Calculated properties

Compound, Space group, Theory, Net magnetic moment [μB per atom], observed
MnPd2Ge, Cmcm, r2SCAN, 1.1, MnPd2Ge (Fm-3m): saturation moment per atom 0.8 μB